Relaxed structures from a DFT study of Mo on Ti's site at the prismatic ⟨a⟩ edge dislocation in Ti (P63/mmc)

They can include metastable forms and reference structures, such as a clean host or a free molecule. Learned potentials proposed many of the starting structures, and made any amorphous part.

The defect in the dipole's cell (MoTi647), relaxed in PBEsol with the first 418 atoms held:
648
Lattice="39.0903 0 0 1.3669 30.2865 0 0 0 9.1859" pbc="T T T"
Ti 26.39 1.419 0.001
Ti 32.385 1.411 0.001
Ti 23.411 1.481 0.001
Ti 35.373 1.464 0.001
Ti 38.375 1.549 0.001
Ti 20.424 1.571 0.001
Ti 2.349 1.72 0.001
Ti 17.387 1.731 0.001
Ti 5.351 1.794 0.001
Ti 8.366 1.8 0.001
Ti 11.387 1.804 0.001
Ti 14.396 1.802 0.001
Ti 24.913 3.932 0.001
Ti 27.893 3.876 0.001
Ti 30.874 3.868 0.001
Ti 33.861 3.909 0.001
Ti 21.937 4.013 0.001
Ti 36.849 3.979 0.001
Ti 0.764 4.079 0.001
Ti 18.945 4.115 0.001
Ti 3.854 4.269 0.001
Ti 6.862 4.295 0.001
Ti 9.87 4.295 0.001
Ti 12.877 4.305 0.001
Ti 15.878 4.289 0.001
Ti 26.432 6.398 0.001
Ti 29.382 6.362 0.001
Ti 32.337 6.375 0.001
Ti 35.302 6.436 0.001
Ti 23.477 6.478 0.001
Ti 38.282 6.525 0.001
Ti 2.228 6.642 0.002
Ti 20.506 6.574 0.001
Ti 17.483 6.685 0.001
Ti 5.391 6.898 0.001
Ti 8.375 6.884 0.002
Ti 11.351 6.891 0.001
Ti 14.333 6.92 0.001
Ti 27.943 8.894 0.002
Ti 30.827 8.877 0.002
Ti 33.71 8.913 0.002
Ti 25.071 8.961 0.001
Ti 36.578 9 0.001
Ti 22.211 9.059 0.001
Ti 39.423 9.109 0.001
Ti 19.377 9.171 0.001
Ti 3.113 9.296 0.001
Ti 16.602 9.344 0.001
Ti 5.839 9.607 0.001
Ti 8.523 9.632 0
Ti 11.192 9.638 0.001
Ti 13.875 9.627 0
Ti 20.923 11.703 0.001
Ti 1.561 11.802 0.001
Ti 18.141 11.864 0.001
Ti 4.327 12.024 0.001
Ti 15.372 12.058 0
Ti 7.117 12.158 0
Ti 9.85 12.176 0
Ti 12.583 12.172 0
Ti 19.621 14.385 0.001
Ti 2.85 14.49 0
Ti 16.836 14.532 0
Ti 5.649 14.619 0
Ti 14.035 14.642 0
Ti 8.451 14.713 0
Ti 11.234 14.721 0
Ti 18.288 17.035 0.001
Ti 4.19 17.102 0
Ti 15.478 17.134 0
Ti 7.008 17.199 0
Ti 12.66 17.216 0
Ti 9.834 17.254 0
Ti 16.933 19.626 0.001
Ti 5.546 19.679 0
Ti 8.393 19.742 0
Ti 14.098 19.705 0
Ti 11.25 19.751 0
Ti 4.048 22.139 0
Ti 18.423 22.095 0.001
Ti 6.919 22.209 0
Ti 9.806 22.24 0
Ti 12.693 22.23 0
Ti 15.567 22.177 0
Ti 17.145 24.63 0.001
Ti 5.343 24.656 0.001
Ti 8.299 24.703 0.001
Ti 11.252 24.716 0.001
Ti 14.201 24.69 0
Ti 3.774 27.076 0.001
Ti 6.763 27.138 0.001
Ti 15.732 27.129 0.001
Ti 18.709 27.059 0.001
Ti 9.754 27.17 0.001
Ti 12.748 27.167 0.001
Ti 23.264 29.322 0.001
Ti 38.268 29.313 0.001
Ti 2.236 29.48 0.001
Ti 20.234 29.476 0.001
Ti 5.241 29.573 0.001
Ti 8.236 29.614 0.001
Ti 11.249 29.623 0.001
Ti 14.257 29.614 0.001
Ti 17.243 29.571 0.001
Ti 21.884 0.766 2.297
Ti 36.899 0.769 2.298
Ti 0.867 0.935 2.298
Ti 18.854 0.921 2.297
Ti 3.864 1.004 2.298
Ti 6.856 1.041 2.298
Ti 9.875 1.048 2.298
Ti 12.889 1.037 2.298
Ti 15.872 0.995 2.297
Ti 26.385 3.129 2.298
Ti 29.379 3.104 2.298
Ti 32.376 3.125 2.298
Ti 23.403 3.187 2.298
Ti 35.368 3.178 2.298
Ti 20.412 3.292 2.297
Ti 38.373 3.281 2.298
Ti 2.346 3.454 2.298
Ti 5.339 3.489 2.298
Ti 8.357 3.471 2.298
Ti 11.383 3.473 2.298
Ti 14.395 3.491 2.297
Ti 17.376 3.454 2.297
Ti 24.949 5.619 2.298
Ti 27.9 5.572 2.298
Ti 30.854 5.567 2.298
Ti 33.814 5.604 2.298
Ti 22 5.694 2.297
Ti 36.776 5.669 2.298
Ti 0.678 5.772 2.298
Ti 19.022 5.796 2.297
Ti 3.771 5.925 2.298
Ti 6.843 5.861 2.298
Ti 9.865 5.852 2.298
Ti 12.887 5.869 2.298
Ti 15.95 5.94 2.297
Ti 29.377 8.042 2.298
Ti 23.627 8.146 2.298
Ti 26.494 8.072 2.298
Ti 32.266 8.056 2.298
Ti 35.148 8.111 2.298
Ti 20.787 8.239 2.297
Ti 38.002 8.199 2.298
Ti 1.756 8.311 2.298
Ti 7.156 8.42 2.299
Ti 9.861 8.409 2.297
Ti 12.566 8.43 2.298
Ti 17.958 8.35 2.297
Ti 4.507 8.522 2.297
Ti 15.214 8.545 2.297
Ti 22.278 10.708 2.297
Ti 19.467 10.822 2.297
Ti 39.325 10.765 2.298
Ti 3.027 10.933 2.298
Ti 8.491 11.031 2.296
Ti 11.216 11.036 2.297
Ti 16.682 10.976 2.297
Ti 5.783 11.106 2.297
Ti 13.925 11.126 2.296
Ti 20.94 13.322 2.297
Ti 1.539 13.408 2.297
Ti 18.159 13.468 2.297
Ti 4.312 13.583 2.297
Ti 15.382 13.616 2.296
Ti 7.101 13.678 2.296
Ti 9.845 13.676 2.296
Ti 12.59 13.691 2.296
Ti 19.62 15.993 2.297
Ti 2.842 16.089 2.297
Ti 16.836 16.133 2.297
Ti 5.642 16.208 2.297
Ti 14.029 16.231 2.296
Ti 8.444 16.283 2.297
Ti 11.225 16.29 2.296
Ti 4.16 18.729 2.297
Ti 18.306 18.656 2.297
Ti 6.988 18.82 2.297
Ti 12.653 18.835 2.297
Ti 15.484 18.76 2.297
Ti 9.82 18.866 2.297
Ti 5.482 21.335 2.297
Ti 16.987 21.277 2.297
Ti 8.358 21.395 2.297
Ti 11.242 21.402 2.297
Ti 14.12 21.357 2.297
Ti 3.851 23.811 2.297
Ti 15.668 23.847 2.297
Ti 18.626 23.76 2.297
Ti 6.816 23.886 2.297
Ti 9.772 23.919 2.297
Ti 12.721 23.905 2.297
Ti 20.179 26.227 2.297
Ti 2.291 26.268 2.297
Ti 5.279 26.346 2.297
Ti 17.201 26.312 2.297
Ti 8.265 26.399 2.297
Ti 11.247 26.414 2.297
Ti 14.226 26.38 2.297
Ti 21.695 28.668 2.297
Ti 39.85 28.698 2.297
Ti 3.764 28.789 2.297
Ti 6.75 28.849 2.297
Ti 15.731 28.833 2.297
Ti 18.706 28.764 2.297
Ti 9.744 28.885 2.297
Ti 12.745 28.879 2.297
Ti 26.39 1.419 4.594
Ti 32.385 1.41 4.594
Ti 23.411 1.481 4.594
Ti 35.373 1.464 4.594
Ti 38.375 1.549 4.594
Ti 20.424 1.571 4.594
Ti 2.349 1.72 4.594
Ti 17.387 1.73 4.594
Ti 5.351 1.794 4.594
Ti 8.366 1.8 4.594
Ti 11.387 1.803 4.594
Ti 14.396 1.802 4.594
Ti 24.913 3.932 4.594
Ti 27.893 3.875 4.594
Ti 30.874 3.868 4.594
Ti 33.861 3.909 4.594
Ti 21.937 4.013 4.594
Ti 36.849 3.979 4.594
Ti 0.764 4.079 4.594
Ti 18.945 4.115 4.594
Ti 3.854 4.269 4.594
Ti 6.862 4.295 4.594
Ti 9.87 4.295 4.594
Ti 12.877 4.305 4.594
Ti 15.878 4.289 4.594
Ti 26.432 6.398 4.594
Ti 29.382 6.362 4.594
Ti 32.337 6.375 4.594
Ti 35.302 6.436 4.594
Ti 23.477 6.478 4.594
Ti 38.282 6.525 4.594
Ti 2.228 6.642 4.595
Ti 20.506 6.574 4.594
Ti 17.483 6.685 4.594
Ti 5.39 6.898 4.594
Ti 8.375 6.884 4.595
Ti 11.351 6.89 4.594
Ti 14.332 6.92 4.594
Ti 27.943 8.894 4.594
Ti 30.827 8.877 4.595
Ti 33.71 8.913 4.595
Ti 25.071 8.961 4.594
Ti 36.578 9 4.594
Ti 22.211 9.059 4.594
Ti 39.423 9.109 4.594
Ti 19.377 9.171 4.594
Ti 3.113 9.296 4.594
Ti 16.602 9.344 4.594
Ti 5.839 9.607 4.594
Ti 8.523 9.632 4.593
Ti 11.192 9.638 4.594
Ti 13.875 9.628 4.593
Ti 20.923 11.703 4.594
Ti 1.561 11.802 4.594
Ti 18.142 11.864 4.594
Ti 4.327 12.024 4.593
Ti 15.372 12.058 4.593
Ti 7.117 12.158 4.593
Ti 9.85 12.176 4.593
Ti 12.583 12.172 4.593
Ti 19.621 14.385 4.594
Ti 2.85 14.49 4.593
Ti 16.836 14.532 4.593
Ti 5.649 14.619 4.593
Ti 14.035 14.642 4.593
Ti 8.451 14.714 4.593
Ti 11.234 14.721 4.593
Ti 18.288 17.035 4.594
Ti 4.19 17.102 4.593
Ti 15.478 17.134 4.593
Ti 7.008 17.199 4.593
Ti 12.66 17.216 4.593
Ti 9.834 17.254 4.593
Ti 16.933 19.626 4.593
Ti 5.546 19.679 4.593
Ti 8.393 19.742 4.593
Ti 14.098 19.705 4.593
Ti 11.25 19.751 4.593
Ti 4.048 22.139 4.593
Ti 18.423 22.095 4.593
Ti 6.919 22.209 4.593
Ti 9.806 22.24 4.593
Ti 12.693 22.23 4.593
Ti 15.567 22.177 4.593
Ti 17.145 24.63 4.593
Ti 5.343 24.656 4.594
Ti 8.299 24.703 4.593
Ti 11.252 24.716 4.593
Ti 14.201 24.69 4.593
Ti 3.774 27.076 4.594
Ti 6.763 27.138 4.594
Ti 15.732 27.129 4.594
Ti 18.709 27.059 4.594
Ti 9.754 27.17 4.594
Ti 12.748 27.167 4.594
Ti 23.264 29.322 4.594
Ti 38.268 29.313 4.594
Ti 2.236 29.48 4.594
Ti 20.234 29.476 4.594
Ti 5.241 29.573 4.594
Ti 8.236 29.614 4.594
Ti 11.249 29.623 4.594
Ti 14.257 29.615 4.594
Ti 17.243 29.571 4.594
Ti 21.884 0.766 6.89
Ti 36.899 0.769 6.89
Ti 0.867 0.935 6.891
Ti 18.854 0.92 6.89
Ti 3.864 1.004 6.89
Ti 6.856 1.041 6.891
Ti 9.875 1.048 6.891
Ti 12.889 1.037 6.89
Ti 15.872 0.995 6.89
Ti 26.385 3.129 6.891
Ti 29.379 3.104 6.891
Ti 32.376 3.125 6.891
Ti 23.403 3.187 6.89
Ti 35.368 3.178 6.891
Ti 20.412 3.292 6.89
Ti 38.373 3.281 6.891
Ti 2.346 3.454 6.891
Ti 5.339 3.489 6.891
Ti 8.357 3.471 6.891
Ti 11.383 3.473 6.891
Ti 14.395 3.491 6.89
Ti 17.376 3.454 6.89
Ti 24.949 5.619 6.891
Ti 27.901 5.572 6.891
Ti 30.854 5.567 6.891
Ti 33.814 5.604 6.891
Ti 22 5.694 6.89
Ti 36.776 5.669 6.891
Ti 0.678 5.773 6.891
Ti 19.022 5.796 6.89
Ti 3.771 5.925 6.891
Ti 6.843 5.861 6.89
Ti 9.865 5.852 6.891
Ti 12.887 5.869 6.891
Ti 15.95 5.94 6.89
Ti 29.377 8.042 6.891
Ti 23.627 8.146 6.891
Ti 26.494 8.072 6.891
Ti 32.266 8.056 6.891
Ti 35.148 8.111 6.891
Ti 20.787 8.239 6.89
Ti 38.002 8.199 6.891
Ti 1.756 8.311 6.891
Ti 7.156 8.42 6.893
Ti 9.861 8.409 6.89
Ti 12.566 8.43 6.89
Ti 17.958 8.35 6.89
Ti 4.507 8.522 6.89
Ti 15.214 8.545 6.89
Ti 22.278 10.708 6.89
Ti 19.467 10.822 6.89
Ti 39.325 10.765 6.891
Ti 3.027 10.933 6.891
Ti 8.491 11.031 6.889
Ti 11.216 11.037 6.89
Ti 16.682 10.977 6.89
Ti 5.783 11.106 6.89
Ti 13.925 11.126 6.889
Ti 20.94 13.322 6.89
Ti 1.539 13.408 6.89
Ti 18.159 13.468 6.89
Ti 4.312 13.583 6.89
Ti 15.382 13.616 6.889
Ti 7.101 13.678 6.889
Ti 9.845 13.676 6.89
Ti 12.59 13.691 6.889
Ti 19.62 15.993 6.89
Ti 2.842 16.089 6.89
Ti 16.835 16.133 6.89
Ti 5.642 16.209 6.89
Ti 14.029 16.231 6.89
Ti 8.444 16.283 6.89
Ti 11.226 16.29 6.89
Ti 4.16 18.729 6.89
Ti 18.306 18.656 6.89
Ti 6.988 18.82 6.89
Ti 12.653 18.835 6.89
Ti 15.484 18.76 6.89
Ti 9.82 18.866 6.89
Ti 5.482 21.335 6.89
Ti 16.987 21.277 6.89
Ti 8.358 21.395 6.89
Ti 11.242 21.402 6.89
Ti 14.12 21.357 6.89
Ti 3.851 23.811 6.89
Ti 15.668 23.847 6.89
Ti 18.626 23.76 6.89
Ti 6.816 23.886 6.89
Ti 9.772 23.919 6.89
Ti 12.721 23.905 6.89
Ti 20.179 26.227 6.89
Ti 2.291 26.268 6.89
Ti 5.279 26.346 6.89
Ti 17.201 26.312 6.89
Ti 8.265 26.399 6.89
Ti 11.247 26.414 6.89
Ti 14.226 26.38 6.89
Ti 21.695 28.668 6.89
Ti 39.85 28.698 6.89
Ti 3.764 28.789 6.89
Ti 6.75 28.849 6.89
Ti 15.731 28.832 6.89
Ti 18.706 28.764 6.89
Ti 9.744 28.885 6.89
Ti 12.745 28.879 6.89
Ti 29.386 11.42 0.002
Ti 32.222 11.438 0
Ti 26.558 11.481 0.001
Ti 35.055 11.51 0.004
Ti 23.733 11.574 0
Ti 37.871 11.627 0.001
Ti 28 14.021 0.001
Ti 30.777 13.984 0.002
Ti 33.587 14.033 0.002
Ti 25.199 14.102 -0.001
Ti 36.387 14.141 0
Ti 22.4 14.22 0.002
Ti 39.162 14.314 0.006
Ti 26.651 16.636 0.004
Ti 29.407 16.616 0.006
Ti 34.926 16.646 0.032
Ti 23.86 16.735 0.001
Ti 21.083 16.896 0.002
Ti 33.498 19.111 0.015
Ti 28.061 19.262 0.008
Ti 22.556 19.384 0.005
Ti 19.758 19.527 0
Ti 38.985 19.467 0.015
Ti 2.713 19.584 0.004
Ti 29.369 21.871 0.047
Ti 37.404 21.935 0.015
Ti 23.141 24.42 0.005
Ti 29.296 24.43 0.009
Ti 32.318 24.397 0.034
Ti 20.114 24.549 -0.001
Ti 38.479 24.47 0.028
Ti 2.382 24.575 0.001
Ti 24.746 26.812 0.003
Ti 27.766 26.812 0.009
Ti 33.825 26.765 0.016
Ti 36.814 26.801 -0.001
Ti 21.725 26.928 0.001
Ti 39.865 26.964 -0.001
Ti 29.262 29.235 0.001
Ti 32.286 29.222 0.006
Ti 30.828 19.288 0.065
Ti 34.634 21.728 0.149
Ti 24.873 0.689 2.297
Ti 27.882 0.664 2.298
Ti 30.888 0.659 2.297
Ti 33.895 0.684 2.297
Ti 27.95 10.544 2.298
Ti 30.806 10.534 2.298
Ti 25.108 10.612 2.297
Ti 33.658 10.577 2.298
Ti 36.501 10.659 2.298
Ti 29.374 13.033 2.298
Ti 26.554 13.101 2.298
Ti 32.205 13.062 2.298
Ti 35.029 13.147 2.298
Ti 23.743 13.196 2.297
Ti 37.84 13.25 2.297
Ti 27.986 15.588 2.298
Ti 30.767 15.553 2.298
Ti 33.561 15.626 2.298
Ti 25.189 15.684 2.298
Ti 36.387 15.745 2.297
Ti 22.396 15.819 2.297
Ti 39.158 15.932 2.297
Ti 32.138 18.049 2.297
Ti 29.367 18.144 2.297
Ti 26.627 18.157 2.297
Ti 23.856 18.295 2.297
Ti 34.894 18.307 2.297
Ti 37.628 18.416 2.297
Ti 21.089 18.507 2.297
Ti 1.344 18.595 2.297
Ti 25.304 20.746 2.297
Ti 27.934 20.679 2.297
Mo 30.361 20.677 2.298
Ti 32.958 20.697 2.297
Ti 36.05 20.85 2.297
Ti 22.608 21.041 2.297
Ti 38.838 21.135 2.297
Ti 2.593 21.239 2.297
Ti 19.826 21.177 2.297
Ti 30.822 23.316 2.297
Ti 27.804 23.42 2.297
Ti 24.768 23.463 2.297
Ti 33.862 23.488 2.297
Ti 36.852 23.585 2.297
Ti 21.634 23.66 2.297
Ti 39.972 23.701 2.297
Ti 26.256 25.998 2.298
Ti 29.297 25.989 2.297
Ti 32.255 26.006 2.298
Ti 35.322 25.989 2.297
Ti 23.214 26.09 2.297
Ti 38.383 26.18 2.297
Ti 24.728 28.521 2.297
Ti 27.737 28.494 2.297
Ti 30.755 28.471 2.297
Ti 33.793 28.482 2.297
Ti 36.783 28.535 2.297
Ti 34.635 21.728 4.447
Ti 30.828 19.288 4.53
Ti 29.369 21.871 4.548
Ti 29.393 1.389 4.599
Ti 29.386 11.42 4.594
Ti 32.222 11.438 4.596
Ti 26.558 11.481 4.594
Ti 35.055 11.51 4.592
Ti 23.733 11.574 4.595
Ti 37.871 11.627 4.594
Ti 28 14.021 4.595
Ti 30.777 13.984 4.594
Ti 33.587 14.033 4.593
Ti 25.199 14.102 4.596
Ti 36.387 14.141 4.595
Ti 22.4 14.22 4.593
Ti 39.162 14.314 4.589
Ti 26.651 16.636 4.592
Ti 29.407 16.616 4.589
Ti 32.137 16.555 4.604
Ti 34.926 16.646 4.563
Ti 23.86 16.735 4.595
Ti 37.693 16.818 4.601
Ti 21.083 16.896 4.593
Ti 1.383 16.986 4.602
Ti 33.498 19.11 4.579
Ti 25.329 19.225 4.601
Ti 28.062 19.261 4.587
Ti 22.556 19.384 4.59
Ti 19.758 19.527 4.595
Ti 38.985 19.467 4.579
Ti 2.713 19.584 4.59
Ti 24.005 21.822 4.603
Ti 26.665 21.858 4.626
Ti 37.405 21.935 4.579
Ti 1.171 22.041 4.606
Ti 21.242 21.996 4.596
Ti 35.397 24.325 4.633
Ti 23.14 24.42 4.59
Ti 26.253 24.423 4.599
Ti 29.296 24.429 4.586
Ti 32.318 24.398 4.561
Ti 20.114 24.549 4.595
Ti 38.478 24.47 4.566
Ti 2.382 24.575 4.593
Ti 24.746 26.812 4.592
Ti 27.766 26.812 4.586
Ti 30.794 26.803 4.617
Ti 33.825 26.765 4.579
Ti 36.815 26.801 4.596
Ti 21.725 26.928 4.594
Ti 39.865 26.964 4.595
Ti 29.262 29.235 4.594
Ti 32.286 29.222 4.589
Ti 26.25 29.261 4.597
Ti 35.279 29.251 4.601
Ti 36.214 19.305 4.652
Ti 32.068 21.872 4.776
Ti 24.873 0.692 6.89
Ti 27.873 0.663 6.891
Ti 30.904 0.651 6.891
Ti 33.895 0.688 6.891
Ti 27.95 10.544 6.891
Ti 30.805 10.533 6.891
Ti 25.109 10.613 6.891
Ti 33.66 10.575 6.891
Ti 36.5 10.658 6.891
Ti 29.373 13.028 6.891
Ti 26.554 13.1 6.891
Ti 32.205 13.064 6.891
Ti 35.029 13.133 6.891
Ti 23.742 13.2 6.89
Ti 37.846 13.25 6.89
Ti 27.987 15.594 6.891
Ti 30.763 15.558 6.891
Ti 33.584 15.619 6.891
Ti 25.195 15.698 6.891
Ti 36.368 15.738 6.891
Ti 22.399 15.82 6.89
Ti 39.155 15.904 6.89
Ti 29.405 18.124 6.89
Ti 32.109 18.082 6.891
Ti 26.664 18.153 6.891
Ti 34.888 18.16 6.89
Ti 23.864 18.304 6.89
Ti 37.684 18.429 6.89
Ti 21.096 18.503 6.89
Ti 1.342 18.625 6.89
Ti 33.419 20.558 6.89
Ti 28.046 20.67 6.89
Ti 30.7 20.65 6.89
Ti 25.35 20.757 6.89
Ti 22.61 21.019 6.89
Ti 36 21.042 6.89
Ti 38.803 21.104 6.89
Ti 2.605 21.237 6.89
Ti 19.826 21.179 6.89
Ti 33.747 23.307 6.89
Ti 27.788 23.426 6.89
Ti 24.749 23.478 6.891
Ti 30.764 23.457 6.89
Ti 37.006 23.616 6.89
Ti 21.645 23.657 6.89
Ti 39.957 23.728 6.89
Ti 26.247 26.023 6.891
Ti 29.246 25.994 6.891
Ti 32.321 25.965 6.89
Ti 35.3 26.008 6.89
Ti 23.214 26.089 6.89
Ti 38.378 26.156 6.89
Ti 24.718 28.523 6.89
Ti 27.742 28.487 6.89
Ti 30.769 28.493 6.891
Ti 33.775 28.459 6.89
Ti 36.797 28.533 6.89
Ti 32.067 21.871 9.005
Ti 36.214 19.305 9.128
Ti 35.398 24.325 9.147
Ti 29.393 1.389 9.183
Ti 32.137 16.555 9.178
Ti 37.692 16.818 9.18
Ti 1.383 16.986 9.178
Ti 25.329 19.225 9.18
Ti 24.005 21.822 9.178
Ti 26.665 21.858 9.154
Ti 1.171 22.042 9.173
Ti 21.242 21.996 9.185
Ti 26.253 24.424 9.182
Ti 30.795 26.802 9.165
Ti 26.25 29.261 9.184
Ti 35.279 29.251 9.18
